DFT results

1. Ga7AlAs8 (F-43m), Hf on Ga's site, an ordered alloy, on the 24g site with 4 As neighbours at a mean 2.46 Å: r2SCAN r_min(Hf–As), charge state q = 0 2.57 angstrom, magnitude of the Hf displacement from its lattice site for defect charge 0 0.03 angstrom